We ran transition-state theory on rev-vdW-DF2//r2SCAN+rVV10 on the reaction Mo(CO)6 → Mo(CO)5* + CO at a full inhibitor layer of butyl(dimethylamino)dimethylsilane (bound by SiMe2(nBu)(NMe2) + H* → SiC6H15* + C2H7N; 2.1 per nm²) on amorphous SiO2 with 4.1 OH per 100 Å² of surface (1.45 nm² slab cell, gas phase at 10 Pa) (remark: not checked against measurements; one patch of a glass that a learned potential made; the slab has a lower form; with estimated vibrations) and found that its Arrhenius activation energy of the reaction from the adsorbed state at 250 °C is 1.76 eV, its base-10 logarithm of the unimolecular rate constant from the adsorbed state in s⁻¹ at 250 °C is -4.9, its log10 of the backward rate constant (s⁻¹) at 250 °C is 8.5 and its log10 of the reaction probability per surface collision at 250 °C is -18.7.
When the reaction O-H* + HfCp2Cl2 → O-Hf(C5H5)2Cl* + HCl (HfCp2Cl2 = dichlorobis(cyclopentadienyl)hafnium) at a full inhibitor layer of bis(dimethylamino)dimethylsilane (bound by SiMe2(NMe2)2 + H* → SiC4H12N* + C2H7N; 1.7 per nm²) on amorphous HfO2 with 6.7 OH per 100 Å² of surface (1.19 nm² slab cell, gas phase at 10 Pa) is calculated with transition-state theory on rev-vdW-DF2//r2SCAN+rVV10 (remark: not checked against measurements; from a constrained structure, not a true saddle; one patch of a glass that a learned potential made; with estimated vibrations), the Arrhenius activation energy of the reaction from the adsorbed state at 250 °C is 1.47 eV, the base-10 logarithm of the unimolecular rate constant from the adsorbed state in s⁻¹ at 250 °C is -0.7 and the log10 of the reaction probability per surface collision at 250 °C is -16.1.